{"formula": "rhombohedral Co₂OS", "sg": "#166", "case": "(11-20)-layered antiferromagnetic order", "xc": "GGA-PBEsol", "ρ [g/cm^3]": 6.854, "mean nearest-neighbour (NN) spacing [angstrom]": 2.125}
{"formula": "trigonal Ga₇InSe₈", "sg": "#156", "xc": "HSE06@PBE", "computed lowest direct bandgap [eV]": 1.335}
{"formula": "Ba3Ru2O7", "sg": "I4/mmm", "xc": "GGA-PBEsol", "volume [Å^3/atom]": 14}
{"formula": "CuMn7C2", "sg": "P4/mmm", "xc": "GGA-PBE", "remark": "doubtful", "total magnetic moment per atom [μB/atom]": 0.5}